Relaxed structures from a DFT study of an adatom of N on free-standing monolayer ZrNCl (β)

They can include metastable forms and reference structures, such as a clean host or a free molecule. Learned potentials proposed many of the starting structures, and made any amorphous part.

A slab (Cl54N55Zr54, charge +1), relaxed in HSE06:
163
Lattice="16.2183 9.3637 0 -16.2183 9.3637 0 0 0 22" pbc="T T F"
Cl -0.004 2.063 7.627
Cl -9.019 5.219 7.595
Cl -5.399 5.195 7.604
Cl -1.802 5.156 7.625
Cl 1.796 5.189 7.608
Cl 5.417 5.199 7.604
Cl -14.421 8.326 7.619
Cl -10.804 8.343 7.61
Cl -7.201 8.336 7.608
Cl -3.6 8.306 7.607
Cl -0.012 8.306 7.609
Cl 3.586 8.322 7.595
Cl 7.206 8.319 7.592
Cl 10.833 8.311 7.625
Cl 14.42 8.326 7.645
Cl -12.597 11.449 7.608
Cl -1.806 11.448 7.618
Cl 9.012 11.449 7.592
Cl 12.627 11.414 7.63
Cl -8.97 11.468 7.626
Cl -5.393 11.457 7.626
Cl 1.768 11.458 7.616
Cl 5.388 11.455 7.587
Cl -7.174 14.57 7.63
Cl -3.604 14.562 7.645
Cl -0.014 14.575 7.625
Cl 3.575 14.59 7.616
Zr -3.602 4.139 9.413
Zr 0.001 4.137 9.415
Zr -7.216 4.167 9.383
Zr 3.618 4.17 9.396
Zr -12.615 7.294 9.408
Zr -9.007 7.296 9.394
Zr -5.407 7.267 9.395
Zr -1.8 7.257 9.403
Zr 1.793 7.273 9.393
Zr 5.398 7.287 9.383
Zr 9 7.296 9.395
Zr -14.385 10.418 9.392
Zr -10.789 10.416 9.404
Zr -7.187 10.416 9.415
Zr -3.601 10.37 9.391
Zr -0.009 10.399 9.407
Zr 3.589 10.406 9.384
Zr 7.187 10.416 9.373
Zr 10.796 10.407 9.395
Zr 14.412 10.376 9.441
Zr -8.988 13.535 9.414
Zr -5.383 13.544 9.442
Zr -1.808 13.523 9.42
Zr 1.791 13.532 9.411
Zr 5.397 13.538 9.385
Zr -0.001 16.653 9.421
Zr -3.594 16.642 9.452
N -5.412 3.125 9.844
N -7.212 6.246 9.84
N 3.6 6.245 9.84
N 7.203 6.246 9.844
N -10.816 6.258 9.845
N 1.787 9.359 9.844
N 5.391 9.367 9.827
N 8.991 9.375 9.831
N 3.597 12.489 9.836
N 7.198 12.496 9.827
N -1.802 3.066 9.89
N 1.815 3.129 9.853
N 5.428 3.133 9.856
N -3.604 6.219 9.855
N -0.002 6.215 9.855
N 10.818 6.266 9.889
N -5.406 9.349 9.852
N -1.797 9.34 9.852
N 12.597 9.348 9.889
N -16.19 9.374 9.871
N -12.592 9.371 9.853
N -8.988 9.38 9.856
N -7.159 12.513 9.891
N -3.598 12.455 9.87
N -0.026 12.497 9.879
N -1.791 15.6 9.862
N 1.778 15.623 9.88
N -7.219 4.167 11.535
N 3.62 4.169 11.55
N -9.007 7.293 11.546
N -5.405 7.266 11.549
N 1.795 7.275 11.546
N 5.397 7.29 11.535
N 8.982 7.303 11.542
N -14.373 10.426 11.548
N -3.601 10.355 11.547
N 3.591 10.405 11.534
N 7.178 10.422 11.526
N 10.78 10.419 11.542
N 1.808 13.522 11.547
N 5.399 13.536 11.535
N -3.599 4.137 11.565
N -0.003 4.135 11.568
N -12.614 7.291 11.561
N -1.801 7.259 11.556
N 14.416 10.324 11.638
N -10.791 10.415 11.557
N -7.186 10.421 11.568
N -0.007 10.4 11.56
N -8.985 13.534 11.566
N -1.843 13.522 11.636
N -5.335 13.567 11.639
N -0.018 16.684 11.638
N -3.578 16.633 11.662
Zr 0.074 0.041 11.979
Zr -1.803 3.098 12.031
Zr 1.827 3.137 12.006
Zr 5.423 3.133 12.005
Zr -10.806 6.249 11.995
Zr -7.215 6.24 11.994
Zr -3.605 6.222 12.004
Zr 0.002 6.225 12.005
Zr 3.604 6.25 11.994
Zr 7.19 6.258 11.995
Zr 10.772 6.293 12.019
Zr -5.407 9.334 12.005
Zr -1.794 9.33 12.006
Zr -12.581 9.374 12.007
Zr -8.994 9.371 12.005
Zr 1.8 9.355 11.995
Zr 5.389 9.371 11.982
Zr 8.964 9.391 11.984
Zr 12.551 9.375 12.02
Zr -3.602 12.4 11.978
Zr -7.187 12.498 12.032
Zr 0.013 12.467 12.026
Zr 3.607 12.483 11.987
Zr 7.193 12.496 11.983
Zr 10.79 12.493 11.995
Zr -1.733 15.566 12.022
Zr 1.823 15.603 12.028
Cl 0.01 2.046 13.819
Cl 3.623 2.091 13.8
Cl -9.015 5.207 13.785
Cl -5.416 5.192 13.793
Cl -1.802 5.179 13.805
Cl 1.808 5.198 13.797
Cl 5.411 5.216 13.793
Cl 9.017 5.229 13.82
Cl -14.418 8.344 13.814
Cl -10.801 8.331 13.797
Cl -7.202 8.32 13.797
Cl -3.603 8.302 13.799
Cl -0.001 8.309 13.796
Cl 3.597 8.326 13.785
Cl 7.172 8.342 13.781
Cl 10.646 8.419 13.792
Cl -1.821 11.435 13.813
Cl 1.808 11.427 13.791
Cl 12.593 11.428 13.82
Cl -8.989 11.457 13.806
Cl -5.369 11.453 13.818
Cl 5.394 11.452 13.78
Cl 8.976 11.467 13.781
Cl 0.136 14.484 13.805
Cl 3.622 14.568 13.792
N -2.337 15.935 14.189
Cl 13.8 8.292 14.413
Cl -3.86 15.122 14.412

A slab (Cl54N55Zr54, net moment 1 μB), relaxed in HSE06:
163
Lattice="16.2183 9.3637 0 -16.2183 9.3637 0 0 0 22" pbc="T T F"
Cl -3.598 2.077 7.722
Cl 0.008 2.066 7.749
Cl -9.018 5.207 7.708
Cl -5.406 5.204 7.705
Cl -1.797 5.196 7.717
Cl 1.801 5.17 7.734
Cl 5.397 5.188 7.719
Cl -10.824 8.328 7.725
Cl -7.208 8.33 7.706
Cl -3.599 8.331 7.706
Cl 0.002 8.321 7.711
Cl 3.598 8.308 7.711
Cl 7.204 8.315 7.706
Cl 10.82 8.322 7.717
Cl -12.629 11.43 7.745
Cl -9.016 11.447 7.714
Cl 1.797 11.448 7.714
Cl 5.4 11.441 7.706
Cl 9.009 11.444 7.705
Cl -5.396 11.457 7.711
Cl -1.794 11.459 7.719
Cl -7.205 14.564 7.71
Cl -3.576 14.582 7.733
Cl 0.005 14.586 7.745
Cl 3.594 14.574 7.725
Cl -1.785 17.688 7.749
Cl -14.417 8.324 7.763
Zr -1.801 1.04 9.546
Zr 3.595 4.143 9.537
Zr -7.209 4.162 9.503
Zr -3.606 4.163 9.511
Zr -0.001 4.153 9.534
Zr 7.208 4.162 9.514
Zr -12.613 7.282 9.538
Zr -9.007 7.285 9.509
Zr -5.403 7.288 9.503
Zr -1.801 7.284 9.508
Zr 1.8 7.275 9.516
Zr 5.401 7.271 9.511
Zr 9.01 7.281 9.508
Zr 12.621 7.288 9.533
Zr -10.808 10.408 9.519
Zr -7.201 10.409 9.507
Zr -3.596 10.414 9.511
Zr 0 10.404 9.514
Zr 3.603 10.395 9.507
Zr 7.205 10.399 9.503
Zr 10.81 10.405 9.511
Zr -5.4 13.531 9.515
Zr -1.79 13.543 9.537
Zr 1.801 13.52 9.519
Zr 5.405 13.522 9.509
Zr -14.434 10.383 9.581
Zr 0.01 16.673 9.581
N -7.206 6.245 9.949
N 7.207 12.482 9.949
N -0.011 0.006 10.012
N -5.409 3.123 9.954
N -1.805 3.127 9.974
N 1.795 3.089 10.009
N 5.405 3.121 9.972
N -10.812 6.242 9.964
N -3.605 6.248 9.951
N -0.001 6.244 9.96
N 3.6 6.226 9.967
N 7.206 6.239 9.956
N 10.81 6.243 9.96
N -12.605 9.364 9.994
N -9.003 9.366 9.957
N -5.399 9.371 9.951
N -1.8 9.368 9.956
N 1.8 9.359 9.958
N 5.403 9.354 9.951
N 9.006 9.362 9.951
N 12.608 9.363 9.974
N -7.205 12.489 9.958
N -3.592 12.497 9.967
N 0 12.486 9.972
N 3.606 12.477 9.957
N -1.778 15.629 10.009
N 1.806 15.598 9.994
N -1.84 1.062 11.703
N -7.214 4.165 11.654
N -3.62 4.175 11.662
N 0 4.176 11.672
N 3.601 4.151 11.687
N 7.212 4.162 11.666
N -12.607 7.279 11.694
N -9.004 7.284 11.658
N -5.408 7.29 11.654
N -1.805 7.289 11.658
N 1.804 7.281 11.666
N 5.403 7.276 11.661
N 9.004 7.283 11.657
N 12.602 7.276 11.671
N -10.789 10.41 11.673
N -7.198 10.408 11.659
N -3.6 10.41 11.661
N 0.001 10.401 11.666
N 3.606 10.394 11.659
N 7.201 10.402 11.654
N 10.793 10.411 11.662
N -5.404 13.525 11.665
N -1.794 13.534 11.687
N 1.809 13.502 11.673
N 5.409 13.52 11.658
N -14.407 10.363 11.772
N 0.04 16.658 11.771
Zr -5.415 3.127 12.108
Zr -1.82 3.143 12.127
Zr 5.415 3.127 12.125
Zr -10.797 6.234 12.111
Zr -7.204 6.244 12.102
Zr -0.004 6.247 12.112
Zr 3.602 6.238 12.117
Zr 7.208 6.243 12.109
Zr 10.807 6.243 12.111
Zr -3.609 6.251 12.105
Zr -12.566 9.37 12.121
Zr -8.988 9.365 12.108
Zr -5.399 9.368 12.104
Zr -1.802 9.364 12.109
Zr 1.802 9.358 12.11
Zr 5.406 9.355 12.104
Zr 9 9.363 12.105
Zr 12.587 9.368 12.127
Zr -7.203 12.488 12.11
Zr -3.601 12.489 12.117
Zr 0 12.475 12.125
Zr 3.614 12.465 12.108
Zr 7.209 12.48 12.102
Zr 1.821 15.561 12.121
Zr -0.052 0.03 12.243
Zr 1.795 3.115 12.154
Zr -1.8 15.616 12.154
Cl -3.648 2.106 13.924
Cl -0.068 2.236 13.94
Cl -9.007 5.2 13.906
Cl -5.419 5.214 13.906
Cl -1.825 5.234 13.911
Cl 1.806 5.215 13.923
Cl 5.414 5.205 13.917
Cl 9.009 5.203 13.911
Cl -10.763 8.317 13.922
Cl -7.199 8.325 13.906
Cl -3.608 8.329 13.907
Cl -0.002 8.324 13.912
Cl 3.606 8.321 13.911
Cl 7.201 8.324 13.907
Cl 10.773 8.326 13.911
Cl 14.247 8.304 13.94
Cl -12.585 11.439 13.945
Cl -8.993 11.445 13.915
Cl -5.403 11.444 13.911
Cl -1.801 11.437 13.917
Cl 1.81 11.429 13.915
Cl 5.409 11.436 13.906
Cl 8.993 11.45 13.906
Cl 0.021 14.543 13.945
Cl 3.634 14.526 13.922
Cl -3.614 14.556 13.923
Cl -14 8.085 14.295
N 0.768 18.281 14.289

A slab (Cl54N55Zr54, charge -1), relaxed in r2SCAN+rVV10:
163
Lattice="16.2167 9.3627 0 -16.2167 9.3627 0 0 0 22" pbc="T T F"
Cl -1.802 5.207 7.749
Cl -0.001 2.076 7.771
Cl -5.412 5.201 7.751
Cl 1.808 5.201 7.751
Cl 5.417 5.2 7.757
Cl -10.831 8.318 7.767
Cl -7.219 8.321 7.752
Cl -3.606 8.329 7.753
Cl 0.002 8.329 7.753
Cl 3.615 8.321 7.752
Cl 7.227 8.318 7.767
Cl 10.829 8.317 7.798
Cl 14.415 8.325 7.815
Cl -12.618 11.436 7.763
Cl -9.018 11.44 7.756
Cl -5.406 11.447 7.766
Cl 1.802 11.447 7.766
Cl 5.414 11.44 7.756
Cl 9.014 11.436 7.763
Cl 12.614 11.438 7.771
Cl -1.802 11.453 7.785
Cl -7.192 14.571 7.778
Cl -3.597 14.571 7.81
Cl -0.007 14.571 7.81
Cl 3.588 14.571 7.778
Cl 7.196 14.563 7.757
Cl 1.784 17.679 7.798
Zr -1.802 1.045 9.6
Zr 1.794 1.035 9.586
Zr -3.606 4.168 9.564
Zr 0.003 4.168 9.564
Zr 3.607 4.161 9.567
Zr -9.024 7.28 9.569
Zr -5.412 7.287 9.561
Zr -1.802 7.291 9.562
Zr 1.808 7.287 9.561
Zr 5.421 7.28 9.569
Zr 9.035 7.277 9.598
Zr -10.821 10.398 9.574
Zr -7.214 10.401 9.566
Zr -3.603 10.412 9.577
Zr -0.001 10.412 9.577
Zr 3.61 10.401 9.566
Zr 7.217 10.398 9.574
Zr 10.819 10.398 9.587
Zr -9.006 13.522 9.573
Zr -5.4 13.524 9.596
Zr -1.802 13.544 9.65
Zr 1.797 13.524 9.596
Zr 5.402 13.522 9.573
Zr 9.006 13.523 9.567
Zr 3.578 16.64 9.598
Zr -3.57 16.634 9.657
Zr -0.033 16.634 9.657
N -5.408 3.126 10.021
N -1.802 3.143 10.018
N 1.804 3.126 10.021
N -7.216 6.243 10.013
N 3.613 6.243 10.013
N 7.222 6.241 10.029
N -3.607 6.251 10.009
N 0.003 6.251 10.009
N -12.62 9.36 10.039
N -9.021 9.358 10.018
N -5.412 9.363 10.014
N -1.802 9.364 10.021
N 1.808 9.363 10.014
N 5.417 9.358 10.018
N 9.017 9.36 10.039
N -10.813 12.48 10.02
N -7.221 12.473 10.02
N -3.614 12.48 10.047
N 0.01 12.48 10.047
N 3.617 12.473 10.02
N 7.209 12.48 10.02
N 5.391 15.604 10.029
N -0.003 0.013 10.062
N 12.616 9.376 10.062
N -5.389 15.601 10.069
N -1.802 15.6 10.088
N 1.785 15.601 10.069
N -7.214 4.167 11.733
N -3.611 4.177 11.729
N 0.007 4.177 11.729
N 3.61 4.167 11.733
N 7.201 4.16 11.739
N -9.016 7.28 11.735
N -5.413 7.279 11.727
N -1.802 7.278 11.729
N 1.809 7.279 11.727
N 5.413 7.28 11.735
N -10.814 10.403 11.742
N -7.218 10.391 11.73
N -3.609 10.379 11.744
N 0.005 10.379 11.744
N 3.614 10.391 11.73
N 7.21 10.403 11.742
N -5.434 13.506 11.744
N 1.83 13.506 11.744
N 5.412 13.523 11.739
N -1.802 1.08 11.757
N 1.815 1.059 11.756
N -12.618 7.284 11.765
N 9.014 7.284 11.765
N 12.596 7.323 11.833
N 10.798 10.422 11.756
N -1.802 13.453 11.815
N 0.016 16.685 11.833
Zr 0.016 0.032 12.227
Zr -5.412 3.137 12.19
Zr -1.802 3.146 12.186
Zr 1.808 3.137 12.19
Zr 5.407 3.121 12.19
Zr -7.214 6.245 12.183
Zr -3.607 6.249 12.18
Zr 0.003 6.249 12.18
Zr 3.611 6.245 12.183
Zr 7.214 6.239 12.197
Zr -12.614 9.363 12.21
Zr -9.014 9.36 12.188
Zr -5.412 9.357 12.186
Zr -1.802 9.357 12.194
Zr 1.809 9.357 12.186
Zr 5.41 9.36 12.188
Zr 9.01 9.363 12.21
Zr 12.597 9.395 12.227
Zr -7.212 12.476 12.191
Zr -3.609 12.464 12.224
Zr 0.006 12.464 12.224
Zr 3.609 12.476 12.191
Zr 7.206 12.483 12.19
Zr -5.393 15.599 12.238
Zr 1.789 15.599 12.238
Zr 5.399 15.602 12.197
Zr -1.802 15.598 12.475
Cl 3.615 2.099 14.008
Cl -3.634 2.164 14.014
Cl 0.03 2.163 14.014
Cl -9.006 5.203 14.001
Cl -5.415 5.215 13.996
Cl -1.802 5.216 13.994
Cl 1.811 5.215 13.995
Cl 5.402 5.203 14.001
Cl 8.972 5.191 14.014
Cl -10.8 8.326 14.01
Cl -7.216 8.31 13.997
Cl -3.611 8.299 13.999
Cl 0.008 8.299 13.999
Cl 3.612 8.311 13.997
Cl 7.197 8.326 14.01
Cl -14.396 8.352 14.046
Cl 10.792 8.352 14.047
Cl -9.017 11.437 14.002
Cl -5.446 11.382 14.005
Cl -1.802 11.365 14.036
Cl 1.842 11.383 14.005
Cl 5.413 11.437 14.002
Cl 8.997 11.461 14.008
Cl 3.641 14.554 14.014
Cl -3.784 14.365 14.053
Cl 0.18 14.365 14.053
N -1.801 16.524 14.231
Cl 14.414 8.846 14.251

A slab (Cl54N55Zr54, charge -1, net moment 2 μB), relaxed in r2SCAN+rVV10:
163
Lattice="16.2167 9.3627 0 -16.2167 9.3627 0 0 0 22" pbc="T T F"
Cl -0.002 2.068 7.708
Cl -5.413 5.199 7.69
Cl -1.802 5.195 7.688
Cl 1.808 5.198 7.688
Cl 5.421 5.203 7.696
Cl 9.036 5.216 7.715
Cl -10.828 8.321 7.705
Cl -7.217 8.323 7.689
Cl -3.606 8.323 7.687
Cl 0.002 8.323 7.688
Cl 3.613 8.323 7.688
Cl 7.224 8.321 7.703
Cl 10.83 8.317 7.728
Cl 14.415 8.321 7.739
Cl -12.613 11.437 7.697
Cl -9.009 11.446 7.694
Cl 5.405 11.446 7.696
Cl 9.009 11.438 7.697
Cl 12.614 11.431 7.706
Cl -5.404 11.451 7.701
Cl -1.802 11.45 7.702
Cl 1.8 11.451 7.699
Cl -3.596 14.578 7.729
Cl -0.008 14.578 7.731
Cl 3.577 14.579 7.715
Cl 7.191 14.566 7.695
Cl 1.782 17.679 7.727
Zr -1.804 1.042 9.533
Zr -3.605 4.163 9.506
Zr 0.003 4.166 9.506
Zr 3.61 4.162 9.506
Zr -9.02 7.283 9.51
Zr -5.413 7.285 9.501
Zr -1.804 7.281 9.5
Zr 1.811 7.282 9.501
Zr 5.417 7.286 9.509
Zr 9.028 7.281 9.535
Zr -14.408 10.404 9.517
Zr -10.813 10.405 9.513
Zr -7.211 10.402 9.507
Zr -3.603 10.4 9.508
Zr 0 10.403 9.508
Zr 3.604 10.402 9.506
Zr 7.21 10.402 9.513
Zr 10.806 10.407 9.517
Zr -9 13.526 9.515
Zr -5.398 13.53 9.531
Zr -1.804 13.524 9.541
Zr 1.797 13.527 9.531
Zr 5.397 13.529 9.515
Zr 8.999 13.525 9.506
Zr 3.581 16.644 9.536
Zr -3.575 16.64 9.575
Zr -0.027 16.643 9.575
N -3.613 6.242 9.946
N 0.004 6.249 9.946
N 3.617 6.24 9.95
N -5.409 9.365 9.95
N 1.801 9.358 9.949
N 0.004 0.011 9.99
N -5.41 3.131 9.955
N -1.798 3.121 9.959
N 1.802 3.124 9.955
N 5.411 3.127 9.957
N -7.214 6.241 9.95
N 7.218 6.244 9.966
N -10.826 6.252 9.966
N -12.61 9.359 9.971
N -9.019 9.361 9.955
N -1.798 9.356 9.951
N 5.411 9.368 9.955
N 9.014 9.359 9.97
N 12.605 9.367 9.99
N -7.203 12.479 9.959
N -3.612 12.476 9.97
N 0.004 12.482 9.97
N 3.607 12.479 9.959
N 7.197 12.483 9.957
N -5.375 15.62 10.006
N -1.798 15.589 10.006
N 1.766 15.612 10.006
N -1.797 1.057 11.703
N 1.811 1.059 11.687
N -7.212 4.171 11.673
N -3.614 4.169 11.671
N 0.005 4.162 11.671
N 3.616 4.171 11.673
N 7.204 4.165 11.68
N -12.622 7.288 11.702
N -9.023 7.285 11.677
N -5.41 7.272 11.668
N -1.798 7.28 11.667
N 1.802 7.28 11.667
N 5.414 7.277 11.676
N 9.025 7.288 11.702
N -10.809 10.4 11.681
N -7.207 10.402 11.672
N -3.612 10.385 11.675
N 0.004 10.378 11.674
N 3.611 10.402 11.672
N 7.2 10.407 11.681
N 10.797 10.414 11.687
N -5.414 13.512 11.686
N -1.798 13.485 11.713
N 1.807 13.518 11.685
N 5.405 13.521 11.68
N 12.638 7.31 11.783
N -0.029 16.664 11.783
Zr 0.025 0.036 12.133
Zr -5.418 3.136 12.121
Zr -1.804 3.143 12.121
Zr 1.815 3.14 12.121
Zr -7.217 6.248 12.119
Zr -3.605 6.246 12.115
Zr 0.003 6.243 12.115
Zr 3.609 6.247 12.119
Zr 7.215 6.243 12.131
Zr -12.608 9.369 12.139
Zr -9.007 9.363 12.124
Zr -5.412 9.352 12.119
Zr -1.804 9.354 12.121
Zr 1.809 9.355 12.119
Zr 5.405 9.36 12.123
Zr 9 9.369 12.139
Zr 12.589 9.401 12.133
Zr -10.807 12.484 12.125
Zr -7.211 12.481 12.127
Zr -3.61 12.459 12.139
Zr 0.009 12.455 12.139
Zr 3.603 12.48 12.126
Zr 7.205 12.487 12.125
Zr 5.399 15.603 12.132
Zr -5.396 15.599 12.166
Zr 1.794 15.601 12.167
Zr -1.804 15.547 12.253
Cl 0.018 2.13 13.948
Cl 3.611 2.094 13.945
Cl -9.011 5.204 13.941
Cl -5.412 5.209 13.933
Cl -1.802 5.207 13.935
Cl 1.807 5.209 13.935
Cl 5.406 5.204 13.939
Cl -10.807 8.327 13.946
Cl -7.211 8.317 13.937
Cl -3.607 8.307 13.935
Cl 0.003 8.306 13.933
Cl 3.607 8.316 13.937
Cl 7.202 8.327 13.947
Cl -9.009 11.441 13.942
Cl -5.421 11.409 13.939
Cl 1.818 11.407 13.94
Cl 5.405 11.441 13.939
Cl 9.001 11.456 13.945
Cl -3.622 2.129 13.951
Cl 8.997 5.198 13.953
Cl -14.415 8.348 13.976
Cl 10.809 8.348 13.973
Cl -1.802 11.395 13.952
Cl -3.699 14.43 13.972
Cl 0.098 14.424 13.968
Cl 3.615 14.56 13.953
Cl 14.408 8.818 14.292
N -1.791 16.491 14.313

A slab (Cl54N55Zr54, charge -2, net moment 1 μB), relaxed in r2SCAN+rVV10:
163
Lattice="16.2167 9.3627 0 -16.2167 9.3627 0 0 0 22" pbc="T T F"
Cl -1.802 5.219 7.449
Cl -9.025 11.435 7.449
Cl 0 2.08 7.474
Cl 3.594 2.073 7.461
Cl -5.407 5.195 7.457
Cl 1.805 5.21 7.452
Cl 5.41 5.206 7.457
Cl 9.016 5.21 7.484
Cl -10.829 8.311 7.463
Cl -7.214 8.315 7.452
Cl -3.602 8.334 7.461
Cl 0.001 8.343 7.463
Cl 3.61 8.33 7.46
Cl 7.226 8.32 7.476
Cl 10.823 8.316 7.514
Cl 14.409 8.36 7.5
Cl -5.405 11.443 7.474
Cl 5.417 11.437 7.462
Cl 9.02 11.428 7.476
Cl 12.609 11.433 7.484
Cl -1.802 11.458 7.503
Cl 1.795 11.451 7.484
Cl 0.028 14.548 7.501
Cl -3.639 14.55 7.5
Cl 3.594 14.566 7.484
Cl 7.203 14.555 7.46
Cl 1.789 17.678 7.502
Zr -1.801 1.039 9.311
Zr -3.603 4.166 9.279
Zr 0.001 4.172 9.272
Zr 3.598 4.16 9.274
Zr 7.203 4.158 9.279
Zr -9.023 7.272 9.276
Zr -5.407 7.288 9.274
Zr -1.802 7.3 9.277
Zr 1.803 7.299 9.276
Zr 5.419 7.282 9.283
Zr 9.042 7.274 9.319
Zr -14.433 10.387 9.3
Zr -10.827 10.394 9.277
Zr -7.217 10.396 9.272
Zr -3.599 10.427 9.301
Zr -0.009 10.435 9.308
Zr 3.608 10.406 9.285
Zr 7.224 10.393 9.293
Zr 10.835 10.379 9.319
Zr -5.404 13.524 9.311
Zr 1.791 13.53 9.316
Zr 5.405 13.518 9.285
Zr 9.016 13.513 9.283
Zr 3.571 16.637 9.308
Zr -1.808 13.583 9.385
Zr -3.552 16.615 9.384
Zr -0.054 16.62 9.385
N 1.8 3.122 9.723
N 5.395 3.115 9.719
N -1.8 3.155 9.719
N -7.211 6.236 9.72
N 3.606 6.247 9.72
N 7.217 6.241 9.737
N -3.604 6.254 9.719
N 0.003 6.261 9.716
N -12.621 9.358 9.739
N -9.025 9.35 9.716
N -5.408 9.364 9.723
N -1.801 9.372 9.739
N 1.8 9.376 9.732
N 5.417 9.36 9.73
N -7.236 12.465 9.719
N 3.62 12.474 9.731
N 7.215 12.475 9.73
N 10.816 12.475 9.737
N -1.802 15.604 9.669
N 5.393 15.6 9.732
N 9.02 9.356 9.758
N 12.628 9.352 9.791
N 16.205 9.365 9.772
N -3.611 12.492 9.772
N -0.005 12.501 9.783
N -5.389 15.596 9.791
N 1.784 15.6 9.783
N -1.801 1.101 11.446
N -7.205 4.16 11.448
N -3.61 4.179 11.441
N 0.011 4.187 11.432
N 3.605 4.169 11.439
N 7.189 4.157 11.441
N -9.013 7.274 11.441
N -5.412 7.277 11.439
N -1.802 7.285 11.443
N 1.807 7.289 11.441
N 5.408 7.281 11.448
N -10.814 10.401 11.443
N -7.224 10.381 11.432
N 3.614 10.392 11.448
N -5.458 13.492 11.446
N 5.42 13.52 11.448
N 1.816 1.053 11.463
N -12.612 7.286 11.471
N 9.008 7.28 11.482
N -3.608 10.384 11.463
N -0.003 10.4 11.471
N 7.214 10.399 11.459
N 10.813 10.405 11.482
N 1.836 13.504 11.459
N -1.814 13.52 11.592
N -3.598 16.641 11.6
N -0.002 16.657 11.592
Zr 0.001 0 11.945
Zr -5.399 3.121 11.906
Zr -1.797 3.14 11.894
Zr 1.802 3.129 11.895
Zr 5.399 3.118 11.891
Zr -7.211 6.239 11.89
Zr -3.605 6.248 11.891
Zr 3.605 6.246 11.89
Zr 7.21 6.236 11.906
Zr 0.003 6.253 11.889
Zr -12.617 9.362 11.913
Zr -9.017 9.355 11.889
Zr -5.413 9.358 11.895
Zr -1.803 9.367 11.913
Zr 1.801 9.37 11.902
Zr 5.411 9.361 11.901
Zr 9.021 9.356 11.93
Zr -7.221 12.47 11.894
Zr -3.603 12.482 11.946
Zr 3.607 12.482 11.904
Zr 7.212 12.48 11.901
Zr 5.399 15.601 11.902
Zr 12.632 9.353 11.961
Zr -0.016 12.504 11.952
Zr -5.388 15.593 11.961
Zr 1.776 15.608 11.952
Zr -1.842 15.627 12.689
Cl 3.621 2.102 13.718
Cl -3.629 2.165 13.728
Cl 0.052 2.199 13.719
Cl -8.997 5.201 13.715
Cl -5.412 5.215 13.713
Cl -1.799 5.224 13.71
Cl 1.814 5.223 13.708
Cl 5.39 5.2 13.713
Cl 8.923 5.181 13.728
Cl -10.791 8.326 13.72
Cl -7.221 8.301 13.708
Cl -3.614 8.297 13.718
Cl 0.007 8.303 13.72
Cl 3.61 8.312 13.715
Cl 7.187 8.323 13.73
Cl -5.482 11.338 13.719
Cl -9.027 11.43 13.71
Cl 1.849 11.381 13.729
Cl 5.418 11.436 13.721
Cl 8.999 11.46 13.73
Cl 3.681 14.554 13.729
Cl 10.77 8.346 13.775
Cl -14.355 8.364 13.771
Cl 14.508 8.822 13.819
Cl -1.807 11.37 13.771
Cl -3.991 14.234 13.819
Cl 0.329 14.374 13.83
N -2.165 15.813 14.551
